Simulation summary

When Cr3Si-type Mo3Pt (300 K) is calculated with DFT (r2SCAN) (remark: metallic, and in good metals electrons carry most of the heat; the lattice part leaves out scattering by electrons, so may be too high), the PBEsol+SOC carrier thermal conductivity LσT at 300 K is 11 W/mK, the lattice thermal conductivity (kL) is 11 W/mK, the κL (isotopically pure) is 11 W/mK, the lattice thermal conductivity of a polycrystal with 100 nm grains is 7.3 W/mK, the thermal diffusivity of the lattice is 4.1 mm²/s, the volumetric specific heat at constant volume is 2.54 MJ/(m³ K) and the anharmonic phonon linewidth as a percentage of phonon frequency (weighted by heat capacity) is 0.79.

We ran DFT (r2SCAN) on niobium subcarbide (Nb2C) (P-3m1) (300 K) (remark: metallic, and in good metals electrons carry most of the heat; the lattice part leaves out scattering by electrons, so may be too high) and found that its electronic contribution to the thermal conductivity at 300 K (Wiedemann–Franz law) is 32 W/mK, its κL along a is 230 W/mK, its lattice thermal conductivity along the b axis is 230 W/mK and its κL,c is 54 W/mK. In the lab, Nb2C (hcp, P63/mmc) shows a thermal conductivity of 17 W/(m K) (296 K).

We ran DFT (r2SCAN) on FeB-type titanium monosilicide (300 K) (remark: metallic, and in good metals electrons carry most of the heat; the lattice part leaves out scattering by electrons, so may be too high) and found that its electronic contribution to the thermal conductivity at 300 K (Wiedemann–Franz law) is 35 W/mK, its lattice thermal conductivity (kL) is 28 W/mK, its κL (isotopically pure) is 30 W/mK, its lattice thermal conductivity of a polycrystal with 100 nm grains is 17 W/mK, its thermal diffusivity of the lattice is 12 mm²/s, its volumetric specific heat at constant volume is 2.36 MJ/(m³ K) and its anharmonic phonon linewidth as a percentage of phonon frequency (weighted by heat capacity) is 0.36. When it is measured, the thermal conductivity is 16.8 W/(m K) (293 K).

When β-molybdenum monoboride (300 K) is calculated with DFT (r2SCAN) (remark: metallic, and in good metals electrons carry most of the heat; the lattice part leaves out scattering by electrons, so may be too high), the electronic contribution to the thermal conductivity at 300 K (Wiedemann–Franz law) is 58 W/mK, the lattice thermal conductivity (kL) is 42 W/mK, the κL (isotopically pure) is 90 W/mK, the lattice thermal conductivity of a polycrystal with 100 nm grains is 22 W/mK, the thermal diffusivity of the lattice is 14 mm²/s, the volumetric specific heat at constant volume is 2.96 MJ/(m³ K) and the anharmonic phonon linewidth as a percentage of phonon frequency (weighted by heat capacity) is 0.32.

When CuTi2 (I4/mmm) (300 K) is calculated with DFT (r2SCAN) (remark: metallic, and in good metals electrons carry most of the heat; the lattice part leaves out scattering by electrons, so may be too high), the electronic contribution to the thermal conductivity at 300 K (Wiedemann–Franz law) is 28 W/mK, the lattice thermal conductivity (kL) is 7.9 W/mK, the κL (isotopically pure) is 8.0 W/mK, the lattice thermal conductivity of a polycrystal with 100 nm grains is 6.0 W/mK, the thermal diffusivity of the lattice is 3.1 mm²/s, the volumetric specific heat at constant volume is 2.52 MJ/(m³ K) and the anharmonic phonon linewidth as a percentage of phonon frequency (weighted by heat capacity) is 2.1.

When omega-hafnium (300 K) is calculated with DFT (r2SCAN) (remark: metallic, and in good metals electrons carry most of the heat; the lattice part leaves out scattering by electrons, so may be too high), the electronic contribution to the thermal conductivity at 300 K (Wiedemann–Franz law) is 20 W/mK, the κL along a is 6.6 W/mK, the lattice thermal conductivity along the b axis is 6.6 W/mK and the κL,c is 16 W/mK. Experiment gives Hf (P63/mmc) a thermal conductivity of 23 W/(m K) (total, at twice the Debye temperature). Experiment gives Hf (hexagonal, P63/mmc) a thermal conductivity of 23 W/(m K).

We ran DFT (r2SCAN) on NiAl3 (Pnma) (at 300 K) (remark: metallic, and in good metals electrons carry most of the heat; the lattice part leaves out scattering by electrons, so may be too high) and found that its electronic contribution to the thermal conductivity at 300 K (Wiedemann–Franz law) is 53 W/mK, its κL along a is 5.5 W/mK, its lattice thermal conductivity along the b axis is 6.5 W/mK and its κL,c is 5.3 W/mK.

When B2CaRh2 (Fddd) (300 K) is calculated with DFT (r2SCAN) (remark: metallic, and in good metals electrons carry most of the heat; the lattice part leaves out scattering by electrons, so may be too high), the electronic contribution to the thermal conductivity at 300 K (Wiedemann–Franz law) is 19 W/mK, the κL along a is 14 W/mK, the lattice thermal conductivity along the b axis is 15 W/mK and the κL,c is 14 W/mK.

We ran DFT (r2SCAN) on Nb3Rh (Pm-3n) (at 300 K) (remark: metallic, and in good metals electrons carry most of the heat; the lattice part leaves out scattering by electrons, so may be too high) and found that its electronic contribution to the thermal conductivity at 300 K (Wiedemann–Franz law) is 23 W/mK, its lattice thermal conductivity (kL) is 36 W/mK, its κL (isotopically pure) is 36 W/mK, its lattice thermal conductivity of a polycrystal with 100 nm grains is 21 W/mK, its thermal diffusivity of the lattice is 15 mm²/s, its volumetric specific heat at constant volume is 2.30 MJ/(m³ K) and its anharmonic phonon linewidth as a percentage of phonon frequency (weighted by heat capacity) is 0.24.

We ran DFT (r2SCAN) on OZr3 (P6322) (300 K) (remark: metallic, and in good metals electrons carry most of the heat; the lattice part leaves out scattering by electrons, so may be too high) and found that its electronic contribution to the thermal conductivity at 300 K (Wiedemann–Franz law) is 6.6 W/mK, its κL along a is 9.6 W/mK, its lattice thermal conductivity along the b axis is 9.6 W/mK and its κL,c is 15 W/mK.

We ran DFT (r2SCAN) on Ni3B (Pnma) (at 300 K) (remark: metallic, and in good metals electrons carry most of the heat; the lattice part leaves out scattering by electrons, so may be too high) and found that its electronic contribution to the thermal conductivity at 300 K (Wiedemann–Franz law) is 43 W/mK, its lattice thermal conductivity (kL) is 6.8 W/mK, its κL (isotopically pure) is 7.0 W/mK, its lattice thermal conductivity of a polycrystal with 100 nm grains is 5.1 W/mK, its thermal diffusivity of the lattice is 1.8 mm²/s, its volumetric specific heat at constant volume is 3.79 MJ/(m³ K) and its anharmonic phonon linewidth as a percentage of phonon frequency (weighted by heat capacity) is 1.6. Experiment gives it a thermal conductivity of 41.8 W/(m K).

We ran DFT (r2SCAN) on rhombohedral nickel carbide (300 K) (remark: metallic, and in good metals electrons carry most of the heat; the lattice part leaves out scattering by electrons, so may be too high) and found that its electronic contribution to the thermal conductivity at 300 K (Wiedemann–Franz law) is 26 W/mK, its lattice thermal conductivity (kL) is 6.6 W/mK, its κL (isotopically pure) is 6.8 W/mK, its lattice thermal conductivity of a polycrystal with 100 nm grains is 5.5 W/mK, its thermal diffusivity of the lattice is 1.9 mm²/s, its volumetric specific heat at constant volume is 3.53 MJ/(m³ K) and its anharmonic phonon linewidth as a percentage of phonon frequency (weighted by heat capacity) is 1.2.

When L11 CuPt (300 K) is calculated with DFT (r2SCAN) (remark: metallic, and in good metals electrons carry most of the heat; the lattice part leaves out scattering by electrons, so may be too high), the electronic contribution to the thermal conductivity at 300 K (Wiedemann–Franz law) is 220 W/mK, the κL along a is 6.6 W/mK, the lattice thermal conductivity along the b axis is 6.6 W/mK and the κL,c is 4.6 W/mK.

We ran DFT (r2SCAN) on D022 TiAl3 (I4/mmm) (at 300 K) (remark: metallic, and in good metals electrons carry most of the heat; the lattice part leaves out scattering by electrons, so may be too high) and found that its electronic contribution to the thermal conductivity at 300 K (Wiedemann–Franz law) is 77 W/mK, its a-axis κph within one 100 nm crystallite is 34 W/mK, its lattice thermal conductivity along the b axis within a single 100 nm grain is 34 W/mK and its lattice thermal conductivity along the c axis within a single 100 nm grain is 14 W/mK.

When hafnium tritelluride (HfTe3) (P21/m) (300 K) is calculated with r²SCAN+rVV10 (remark: metallic, and in good metals electrons carry most of the heat; the lattice part leaves out scattering by electrons, so may be too high), the electronic part of the thermal conductivity (WF law, r2SCAN, 300 K) is 6.1 W/mK, the κL along a is 3.9 W/mK, the lattice thermal conductivity along the b axis is 6.4 W/mK and the κL,c is 0.85 W/mK.

When A15 chromium metal (300 K) is calculated with DFT (r2SCAN) (remark: metallic, and in good metals electrons carry most of the heat; the lattice part leaves out scattering by electrons, so may be too high), the electronic contribution to the thermal conductivity at 300 K (Wiedemann–Franz law) is 34 W/mK, the lattice thermal conductivity (kL) is 100 W/mK, the κL (isotopically pure) is 120 W/mK, the lattice thermal conductivity of a polycrystal with 100 nm grains is 51 W/mK, the thermal diffusivity of the lattice is 32 mm²/s, the volumetric specific heat at constant volume is 3.20 MJ/(m³ K) and the anharmonic phonon linewidth as a percentage of phonon frequency (weighted by heat capacity) is 0.091. As measured, Cr (Im-3m) has a thermal conductivity of 95 W/(m K) (standard conditions).